| formula | method | remark | log₁₀ of the upper-bound high-pressure-limit rate coefficient in s⁻¹ at 200 °C | log₁₀ of the upper-bound high-pressure-limit rate coefficient in s⁻¹ at 300 °C | log₁₀ of the upper-bound high-pressure-limit rate coefficient in s⁻¹ at 400 °C |
|---|---|---|---|---|---|
| the gas-phase reaction AuBr → Au + Br | a collision-limit estimate on r²SCAN-D4//PBE0-D3(BJ) | not checked against measurements | -14.9 | -9.8 | -6.2 |